Simulation summary

When a surface Ir atom (bonded to 9 Ir, and to N of the adsorbate; 0.1 Å above the adsorbate-free surface's top heavy atom; one of 2 alike) beside intact adsorbed SiMe2(NMe2)2 on clean Ir(111) (0.98 nm⁻² coverage) is calculated with r2SCAN ΔSCF on r2SCAN+rVV10 geometries (remark: its lab check passed, but had no case like this), the core-level Ir 4f7/2 binding energy (from the Fermi level, calibrated to one measured line) is 60.60 eV, the core-level Ir 4f7/2 binding-energy shift (relative to the substrate's own line) is -0.21 eV, the initial-state part of the Ir 4f7/2 shift (relative to the substrate's own line) is -0.27 eV and the final-state (screening) part of the Ir 4f7/2 shift (relative to the substrate's own line) is 0.06 eV.